Calculations on DyCuOSe (P4/nmm) with hybrid DFT (HSE06) (remark: 4f levels left out) yield a calculated minimum direct energy gap of 2.40 eV.